With binary-encounter-Bethe (BEB) theory on G0W0 levels//ωB97X-D3(BJ), we obtain for gaseous Si(NEtMe)(OMe)3 (name: (ethylmethylamino)trimethoxysilane) (remark: this method missed its lab check) a peak total electron-impact ionisation cross-section of 28.4 Å².
With HSE06-D3(BJ)//r²SCAN+rVV10 with a CCSD(T) cluster correction, we obtain for the etch step (*Si)2(*SiH)Si(NH2) + HCl(g) → (*Si)2(*SiH)SiCl + NH3(g) (HCl replacing NH2) on Si(100)-(2×1) fully covered by NH$_2$–Si–Si–H dimers, all oriented the same way within the row (supercell cross-section 1.18 nm²) (remark: r2SCAN+rVV10 missed its lab check on barriers; a higher saddle may lie on the way; the saddle covers only a later part of the step) an E$_{TS}$ (relative to separated reactants) of -0.41 eV.
With ωB97M-V/SMD//B3LYP-D4, we obtain for the cleavage of the B–O bond in the borosilicate glass model cluster B(OH)$_2$–OSi(OH)$_3$ by aqueous F⁻ (2 extra explicit H2O, [etchant] = 1 M, associative pathway) (remark: this method missed its lab check) an in vacuo electronic energy contribution to the free energy of activation at 25 °C of 82.0 kJ/mol, a solvation part of ΔG$_{act}$ (continuum model, T = 25 °C) of -6.7 kJ/mol, a zero-point energy contribution to the Gibbs free energy of activation at 25 °C of -3.4 kJ/mol, a finite-temperature enthalpy correction to the Gibbs free energy barrier (without ZPVE) at 25 °C of 0.2 kJ/mol and an entropic component of the activation free energy (−TΔS, 25 °C) of -1.0 kJ/mol.
Calculations on Ca on Ga's site next to Fe on Ga's site in wurtzite GaN (space group P63mc) (charge +1, spin 5/2, about Cs symmetry, nucleus: Ga with 4 N at 1.92 to 1.97 Å, 5.29 Å from the atom with the most spin) with PBEsol on HSE06 geometries (remark: the ground state is unsure; not a gapped ground state in this method) yield a ⁶⁹Ga quadrupole coupling constant of 14.0 MHz and an atomic spin population (Voronoi partitioning) of -0.001 electrons.
Calculations on a Si atom (bonded to 1 H at 1.67 Å, 1 O at 1.70 Å, 2 Si at 2.31 to 2.32 Å and 1 Ge at 2.36 Å; bonded to the added H; 2.5 Å into the Si0.5Ge0.5 from the interface) at interstitial H (charge -1; 3.3 Å into the Si0.5Ge0.5 from the interface) in a stack of SiO2 on Si0.5Ge0.5(001) strained to Si with HSE06 ΔSCF (remark: atoms' shifts narrowly missed their lab check; one small model of the interface; the alloy is an ordered stand-in; the frozen core made Si's shifts 12% too large in test molecules) yield a Si 2p CLS vs. the mean BE in the defect-free Si$_{0.5}$Ge$_{0.5}$ interior of -0.50 eV.
Calculations on amorphous solid Ti$_{48}$B$_{12}$N$_{40}$ (generated by melt quenching) with r²SCAN on PBEsol geometries (remark: some light atoms bonded to each other; a learned potential made the glass) yield a rough Ti-derived fraction of the atom-projected DOS at the Fermi level of 90 %, a rough B-derived fraction of the atom-projected DOS at the Fermi level of 2 % and a rough N-derived fraction of the atom-projected DOS at the Fermi level of 7 %.
Calculations on a single Ru adatom on the Ta_0.75Mn_0.25 top layer of Ta(110) with r²SCAN+rVV10 (remark: this method missed its lab check on metal adatoms; the clean slab's structure differs between functionals; the added element's arrangement is assumed) yield an E$_{ads}$ (vs. isolated atom, negative = bound) of -6.679 eV.
With r²SCAN, we obtain for Sb on As's site at the Ga core of the 30° Shockley partial in GaAs (space group F-43m) (Burgers vector 1/6⟨112⟩, line along ⟨110⟩, glide plane (111), core structure: glide set, with its core atoms paired along the line, one defect per 16.0 Å of line) a shortest interatomic distance from Sb in the bulk crystal (charge state 0) of 2.59 Å, a Lowdin charge of Sb, bulk defect in charge state 0 of 0.22 e and a relaxation volume Ω$_{rel}$ in the bulk for charge state 0 of 11.3 Å3.
Calculations on substitutional Ge on the Al site at a mixed-type threading dislocation with b = a + c in hexagonal AlN (space group No. 186) (1/3⟨11-23⟩ dislocation on (1$\bar{1}$00), line parallel to [0001], energetically preferred core among those found, defect–defect distance along the line 10.0 Å) with r²SCAN yield a shortest interatomic distance from Ge in the bulk crystal (charge state +1) of 1.87 Å and a Lowdin charge of Ge, bulk defect in charge state +1 of 1.27 e.
With ωB97M-V/C-PCM//B3LYP-D4, we obtain for the aqueous-phase reaction Si(CH$_2$OH)(OH)$_2$-OSiH$_3$ + HF breaking the Si-O bond (cluster model of a low-k film or silane monolayer) (3 extra explicit H2O, [etchant] = 1 M, associative pathway) (remark: this method missed its lab check; the change with temperature is unreliable) a log10 of the Eyring rate constant per bond (s⁻¹) at 80 °C and 1 M etchant of 1.7.
With HSE, we obtain for an O vacancy with added H near the interface of HfO2/SiO2 on Si(001) (0.1 Å into the amorphous SiO2 from interface 1, the upper (001) face of Si against SiO2) (remark: one site in one model) a M$_{tot}$ (spin) for charge state -1 of 0.00 Bohr magnetons, a distance from the H atom to its nearest bonded neighbor, Si, in the -1 charge state of 1.534 Å and a net atomic charge on the H atom from IAO population analysis, charge state -1 of -0.19 e.
With rev-vdW-DF2//r²SCAN+rVV10, we obtain for the etch step (*O)SiF3 + HF(g) + NH3(g) → *OH + NH3(g) + SiF4(g) (HF breaking the last Si-O back bond, with NH3 as the proton's relay; once the site has reacted with 2 HF) on a-SiO$_2$ surface, OH coverage 4.1 nm⁻² (one Si at the site coordinated before the step to F at 1.57, 1.57 and 1.57 Å and O at 1.59 Å, 1.45 nm² simulation cell) (remark: r2SCAN+rVV10 missed its lab check on barriers; a higher saddle may lie on the way; a lower path may exist; one patch of a glass that a learned potential made; one site of one small amorphous model; the saddle covers only a later part of the step; the saddle may be that of another motion; the surface is metastable, as it has a lower form) an E(TS) − E(adsorbed state) of 1.02 eV and an overall energy barrier, desorption included (largest energy rise from any state to any later state) of 1.69 eV.
With HSE, we obtain for an interfacial N dangling bond backed by two Ga and one Al, with F added, in Si$_3$N$_4$ on the polar faces of Al$_{0.25}$Ga$_{0.75}$N (1.1 Å into the Al$_{0.25}$Ga$_{0.75}$N from its (000$\bar{1}$) nitrogen-face interface with Si$_3$N$_4$ (interface 2)) (remark: one site in one model; the site was built around H, so may be tight; a lower structure may be missing; a nearby site is lower; a lower state of another sort isn't counted; not checked against measurements) an E$_B$ for F relative to F_i 6.0 Å into Al$_{0.25}$Ga$_{0.75}$N (E$_F$ at Al$_{0.25}$Ga$_{0.75}$N VBM, E$_B$ > 0 bound) of 3.30 eV.
Calculations on Cu on the Ti sublattice at the Σ5 symmetric tilt grain boundary with (310) boundary plane and [001] tilt axis in rock-salt TiN (1 solute atom per 0.57 nm²) with GGA-PBEsol (remark: not checked against measurements) yield an E$_{seg}$ at the most stable segregation site, relative to a substitutional site in bulk TiN (negative if bound) of -0.91 eV.
With LAK on r²SCAN geometries, we obtain for an O atom (bonded to 3 In at 2.07 to 2.16 Å) in In-Ga-Zn oxide (amorphous, 5:1:6 metal atomic ratio) (pristine, quenched model 6) (remark: such values missed their lab check; a learned potential made the glass) a ¹⁷O quadrupolar coupling constant C_Q of 2.59 MHz.
Calculations on an ordered monolayer of the silanetriol C10H7F17O3Si (O-H* + R-Si(OH)3 → O-Si(OH)2R* + H2O, R = 1H,1H,2H,2H-perfluorodecyl) on hydroxylated wurtzite ZnO(0001), with 5.6 bridging OH per nm² (3.7 molecules per square nanometre, with 2 in the computational cell) with BEEF-vdW on rev-vdW-DF2 geometries (remark: this kind of calculation missed its lab check; the polar slab has an unscreened field; such changes were mostly too negative; the silanes aren't cross-linked; protons moved, so the layer isn't quite the equation's product; includes a rearrangement of the surface) yield a surface-dipole contribution to the work function change on coating (vacuum-level step, no band bending) of 4.22 eV.